Simulation summary

compound, space group, system, method, remark, result, experiment
cubic K2PtBr6, Fm-3m, -, DFT-PBE, doubtful, hole conductivity effective mass (directional harmonic mean) 1.195 m_0, -
Li4NbO4, No. 87, "+3% biaxial strain in the (001) plane, other dimensions held", DFT-PBEsol, -, mean NN distance 1.959 Å; shortest O–neighbor distance in the first coordination shell 1.947 Å; largest O–ligand distance in the first coordination shell 2.060 Å, -
FLi, No. 216, at 6 GPa, DFT-PBEsol, -, theoretical Eg^dir 8.158 eV, "FLi (Fm-3m) at ambient pressure: band gap = 14.2 eV (single crystal, direct)"
Al4Ti3W9, No. 5, -, MACE-MPA-0 (machine-learned potential), -, formation energy per atom -0.15 eV per atom, -
Ge2MoNbSi2, No. 22, -, DFT-r2SCAN, -, largest Si–ligand distance in the first coordination shell 3.284 Å, -
Na2YAuCl6, Fm-3m, -, DFT-PBE, -, a-axis lattice constant 10.64 Å; theoretical density 3.005 g/cm3; mean NN distance 2.854 Å; shortest Cl–neighbor distance in the first coordination shell 2.616 Å; largest Cl–ligand distance in the first coordination shell 2.703 Å, -
InNiPdSn, No. 156, -, DFT-r2SCAN, -, electronic density of states near the Fermi level (within about 0.2 eV) 0.483 states/eV per atom; ⟨vF⟩ 6.043 10⁵ m/s, -
ClHg2P, No. 160, -, revPBE+D3(BJ), -, mean atomic volume 28.2 Å^3/atom, -
Co2Fe, No. 12, -, DFT-PBEsol, -, theoretical energy band gap 0.00 eV, -
MgAc4HgGe2, R-3m, -, DFT-r2SCAN, -, mean atomic volume 31.6 Å^3/atom, -
ordered Sc0.5Ga0.5N, No. 123, -, PET-OMAD-S (machine-learned potential), -, mean atomic volume 10.4 Å^3/atom, -
ordered In0.25Sc0.75N, No. 65, -, DFT-PBE, -, "Voigt–Reuss–Hill shear modulus 126.5 GPa; Young's modulus (Voigt–Reuss–Hill average) 310.2 GPa; ν_VRH 0.226; longitudinal sound velocity vl (polycrystalline) 8.179 km s⁻¹; speed of sound (shear waves, polycrystal) 4.865 km s⁻¹", -
Al10NbTi2W3, No. 99, -, PET-OMAD-S (machine-learned potential), -, mean atomic volume 15.2 Å^3/atom, -
Cu3S2Se, No. 187, -1.5% biaxial strain in the (0001) plane, DFT-PBEsol, -, lattice strain perpendicular to the (0001) planes 0.754 %, -
Cu3PS2Se2, C2, -, DFT-PBEsol, -, lowest zone-centre optic mode frequency (negative when imaginary) 60.78 cm-1, -
Ga5Li18Si3, No. 156, -, DFT-PBE, -, electronic density of states near the Fermi level (within about 0.4 eV) 0.297 states/eV per atom, -
Cd3Mg3S8Zn2, No. 12, at 1.5 GPa, HSE06@PBE, -, theoretical energy band gap 1.71 eV, -
CCrNTi, No. 123, -1% uniaxial strain along [100], DFT-r2SCAN, not the ground state, electronic density of states near the Fermi level (within about 0.2 eV) 0.224 states/eV per atom; ⟨vF⟩ 3.761 10⁵ m/s; DOS spin polarization near EF 50.99 %; maximum atom-resolved spin moment 2.265 μB, -
C2HfSi, No. 186, +1% biaxial strain in the (0001) plane, DFT-PBE, -, theoretical energy band gap 1.10 eV, -
SeTeV, -, "2D sheet, +0.75% uniaxial strain in its plane, at right angles to a shortest lattice vector", DFT-PBEsol, doubtful, work function 5.29 eV, -
As3GaIn2, No. 9, -, SevenNet-0 (machine-learned potential), -, formation energy per atom -0.26 eV per atom, -
ordered K0.6Na0.4Br, No. 139, -, DFT-PBEsol, -, mean atomic volume 31.9 Å^3/atom, -
ordered Ga0.5Al0.5P, No. 26, -, DFT (LDA), doubtful, average electron effective mass 0.30 m_0, -
PtReSe4, P2/m, -, DFT (LDA), doubtful: it includes the strain energy of another functional's geometry, formation energy per atom -0.15 eV per atom, -
HfN3TiV, No. 164, P-3m1 order with 33% unlike pairs, DFT-r2SCAN, -, electronic density of states near the Fermi level (within about 0.4 eV) 0.521 states/eV per atom; energy relative to the P3m1 ordering 1.671 meV per atom, -
TaSnS3Se, -, sheet, PW91, doubtful, work function 5.43 eV, -
Y2ScAlO6, P4/mmm, -, SevenNet-l3i5 (machine-learned potential), -, lowest zone-centre optic mode frequency (negative when imaginary) -221.3 cm-1, -
MnAu2, I4/mmm, -, WC, -, theoretical energy band gap 0.00 eV, -
BiLi2Mn3O8, No. 166, -, PBE+U, -, formation energy per atom -1.91 eV per atom, -
CsH2PO4, P21, -1.6% biaxial strain in the (001) plane, DFT-r2SCAN, -, lowest zone-centre optic mode frequency (negative when imaginary) 44.70 cm-1; average electronic part of the relative permittivity 2.341; static refractive index n(0) averaged over directions 1.530, "unstrained CsH2PO4 (P21/m): refractive index = 1.524 (at 589 nm, greatest principal value, optical microscopy)"
ordered Cd0.75Zn0.25S, No. 215, -, DFT-PBE, -, a-axis lattice constant 5.809 Å; theoretical density 4.497 g/cm3; mean NN distance 2.450 Å, -
Ta3W4, No. 146, -, PET-MAD-S 1.6 (machine-learned potential), -, formation energy per atom -0.06 eV per atom, -